Simulation summary

Q: What does RPBE give for double perovskite Ba2MgWO6 [Fm-3m]?
A: The highest phonon at Γ with LO-TO splitting is 760 cm⁻¹.